Computed values

KScHf$_2$O$_6$ in Amm2 by r²SCAN => longest distance from Sc to its first shell of neighbours 1.968 Å
YScSi$_2$O$_7$ in C2, biaxial ε$_∥$ = -0.75%, (001) plane by PBE => longest distance from Sc to its first shell of neighbours 2.166 Å, strain normal to the (001) plane 0.782 %
La$_2$ScLuO$_6$ in Pm, [001] axis strained uniaxially by +1% by PBE => longest distance from Sc to its first shell of neighbours 2.046 Å, mean transverse strain -0.312 %
ScCu4In3O8 in C2/m, -1.6% biaxial strain in the (001) plane by PBE => longest distance from Sc to its first shell of neighbours 2.147 Å, strain normal to the (001) plane 1.749 %
YSc2GaN4 in Cm, at 4 GPa by PBEsol => longest distance from Sc to its first shell of neighbours 2.365 Å, change in volume -2.136 %
ScPb$_2$NbO$_6$ in Pmm2, biaxial ε$_∥$ = -4.5%, (010) plane by PBE => longest distance from Sc to its first shell of neighbours 2.216 Å, strain normal to the (010) plane 3.361 %
ScPb$_2$TaO$_6$ in Amm2, biaxial ε$_∥$ = +1.2%, (010) plane by PBEsol => longest distance from Sc to its first shell of neighbours 2.163 Å, strain normal to the (010) plane -0.788 %
AlSc$_2$N$_3$ in Immm, [001] axis strained uniaxially by +0.5% by PBE => longest distance from Sc to its first shell of neighbours 2.265 Å, mean transverse strain -0.100 %
Sc$_5$AlN$_6$ in C2/m, [100] axis strained uniaxially by +1.5% by r²SCAN => longest distance from Sc to its first shell of neighbours 2.288 Å, mean transverse strain -0.262 %
CsSc3Au2Te6 in C2/m, -0.75% uniaxial strain along [010] by LDA => longest distance from Sc to its first shell of neighbours 2.932 Å, mean transverse strain 0.170 %
YSc$_4$N$_5$ in Immm, biaxial ε$_∥$ = -1.6%, (001) plane by r²SCAN => longest distance from Sc to its first shell of neighbours 2.328 Å, strain normal to the (001) plane 0.780 %
Sc$_4$InAlN$_6$ in C2/m, [001] axis strained uniaxially by +1% by PBE => longest distance from Sc to its first shell of neighbours 2.341 Å, mean transverse strain -0.208 %
Sc$_2$InAl$_2$N$_5$ in Immm, [100] axis strained uniaxially by -1.5% by r²SCAN => longest distance from Sc to its first shell of neighbours 2.280 Å, mean transverse strain 0.313 %
Y$_2$Sc$_3$InN$_6$ in Cm, biaxial ε$_∥$ = -2.4%, (001) plane by PBE => longest distance from Sc to its first shell of neighbours 2.308 Å, strain normal to the (001) plane 1.386 %
Sc$_5$InN$_6$ in Cmmm by PBEsol => longest distance from Sc to its first shell of neighbours 2.269 Å
ScGe in Cmcm, biaxial ε$_∥$ = -0.5%, (100) plane by PBEsol => longest distance from Sc to its first shell of neighbours 3.009 Å, strain normal to the (100) plane 0.366 %
wolframite-type ScTaO$_4$, biaxial ε$_∥$ = -3%, (001) plane by PBEsol => longest distance from Sc to its first shell of neighbours 2.107 Å, strain normal to the (001) plane 2.526 %
YSc$_6$InN$_8$ in Pmm2, biaxial ε$_∥$ = +1.5%, (001) plane by PBE => longest distance from Sc to its first shell of neighbours 2.351 Å, strain normal to the (001) plane -0.698 %
Cu$_2$Sc$_2$S$_3$Se in C2, pressurized to 1 GPa by PBEsol => longest distance from Sc to its first shell of neighbours 2.554 Å, change in volume -1.357 %
InSc$_3$N$_4$ in Pmm2, biaxial ε$_∥$ = +1%, (001) plane by r²SCAN => longest distance from Sc to its first shell of neighbours 2.300 Å, strain normal to the (001) plane -1.155 %
ScInAlN3 in Imm2 by PBE => longest distance from Sc to its first shell of neighbours 2.325 Å